According to r2SCAN+rVV10, GaN (wurtzite), Lu content 16.7% of cation sites ((0001) film at -1% biaxial strain, one quasi-random Ga40Lu8N48 cell) (remark: not checked against measurements) has a static dielectric constant perpendicular to c at fixed strain of 9.85 and a low-frequency dielectric constant for E ∥ c, clamped cell of 11.36. According to ωB97M-V/SMD//B3LYP-D4 with 12 explicit outer waters and a learned potential's vibrations, the aqueous conversion of [Zn(C2H8N2)(OH)(H2O)3]⁺ (octahedral, singlet, ligand bound by 2 amine N) to [Zn(C2H8N2)(OH)(H2O)2]⁺ (trigonal bipyramidal, singlet, ligand bound by 2 amine N) (balanced by liquid water; ligand, in any protonation state: ethylenediamine) (remark: not checked against measurements; unsure by about 10 kJ/mol) has a standard Gibbs energy change (ΔG°, 25 °C) of 5.0 kJ/mol. At the a collision-limit estimate on r2SCAN-D4//PBE0-D3(BJ) level, the gas-phase reaction TaH2 → TaH + H (remark: not checked against measurements; spin-orbit coupling is treated only roughly; a ground state's spin is unsure) shows an upper bound on log10(k∞/s⁻¹) at 200 °C of -19.0, an upper bound on log10(k∞/s⁻¹) at 300 °C of -13.1 and an upper bound on log10(k∞/s⁻¹) at 400 °C of -8.9. According to DFT (r2SCAN), an O atom (bonded to 2 In and 1 Zn; to 3 In and 1 Zn without the defect; 3.38 Å from the defect) at an O vacancy (charge 0; the missing O was bonded to 4 In; nearest metals In at 2.0 Å, In at 2.1 Å, In at 2.3 Å, In at 2.4 Å and In at 3.5 Å) in amorphous In-Zn oxide (In:Zn = 5:1) (remark: such values missed their lab check; a learned potential made the glass; it may ionize in a larger cell) has a C_Q (e²qQ/h) of ¹⁷O of 4.07 MHz and an electric field gradient asymmetry parameter of 0.36. According to r2SCAN on r2SCAN+rVV10 geometries, a Cl atom (bonded to Al of the surface; Cl-surface Al 2.09 Å) of the adsorbed product of the step MoO2Cl* → MoO2* + Cl* (earlier: MoO2Cl2 dissociates at its bond to Cl) on clean Al(111) (coverage 0.91 per nm²) (remark: the product may have lower forms) has a Bader charge on Cl in the ground state of -0.81 e, a final-state Bader charge of Cl, including the core-hole charge of -0.04 e and a Bader electron gain ΔN of the adsorbate in response to core ionization (overestimates the transferred charge) of 0.36. At the PBE0-D3(BJ)/SMD//B3LYP-D4 with 12 explicit outer waters level, the ligand substitution reaction [Ga(C3H4N2)(H2O)5]³⁺ + C3H4N2 → [Ga(C3H4N2)2(H2O)4]³⁺ + H2O in water (ligand, in any protonation state: imidazole) (remark: the same calculation in ωB97M-V/SMD missed its lab check; the method's mean absolute error on like measurements is 2.2 log units) shows a log10 K_assoc at T = 25 °C of 4.0. At the PBE0-D3(BJ)//ωB97X-D3(BJ) level, electron-impact cracking of SiH2FBr gas to SiH2F⁺ + Br + 2e⁻ (remark: not checked against measurements) shows a minimum energy thermochemically required for the reaction at 0 K of 12.26 eV. According to DD-RSH-CAM, a Na substitutional (Na_Si) in elemental silicon-I (remark: a charge may not be stable) has an acceptor ionization energy (-/0) of 0.83 eV, a (-/0) defect level below the bottom of the conduction band of 0.26 eV, a (2-/-) defect level above the top of the valence band of 1.03 eV and a (2-/-) defect level below the bottom of the conduction band of 0.05 eV.